copper indium ditelluride (CuInTe₂) [Pmn2₁, No. 31]; r2SCAN+rVV10; Im ε_inter at ħω = 3 eV 9.1; Im ε_inter at ħω = 5 eV 8.6
TaHf₅N₆ [C2/m, No. 12]; r2SCAN; Im ε_inter at ħω = 0.5 eV 127; Im ε_inter at ħω = 0.75 eV 126; Im ε_inter at ħω = 1 eV 44; Im ε_inter at ħω = 1.25 eV 20; Im ε_inter at ħω = 1.5 eV 11; Im ε_inter at ħω = 2 eV 4.3
AlGaAu₂Ba [I4̄m2, No. 119]; r2SCAN; Im ε_inter at ħω = 0.5 eV 21; Im ε_inter at ħω = 0.75 eV 16; Im ε_inter at ħω = 1 eV 16; Im ε_inter at ħω = 1.25 eV 22; Im ε_inter at ħω = 1.5 eV 24; Im ε_inter at ħω = 2 eV 24
AuPd₃Sb₆Te₂ [R3̄, No. 148]; r2SCAN; Im ε_inter at ħω = 3 eV 19; Im ε_inter at ħω = 5 eV 6.1